crystal	system	theory	remark	Zr 3d5/2 core ionization energy (relative to the vacuum level of the surface with no adsorbate, calibrated using one experimental peak) [eV]
hydroxylated monoclinic ZrO2(-111) surface (4.5 bridging OH/nm²)	surface Zr atom (bonded to 6 O, and to I of the adsorbate; 1.7 Å below the adsorbate-free surface's top heavy atom) beside reacted HI (split into I (on Zr) and H (on O)), adsorbed at a surface density of 0.75 × 10¹⁴ per cm²	r²SCAN ΔSCF on r²SCAN+rVV10 geometries	its lab check passed, but had no case like this; its calibration, in a metal, may not carry over; other products may be lower; less sure for a transition metal in a compound	186.14